## Cu3Ni3Sn2 in Fmmm, +1.5% biaxial strain parallel to (100)
OFR2 results
DOS within ~0.2 eV of E_F: 0.578 states/eV per atom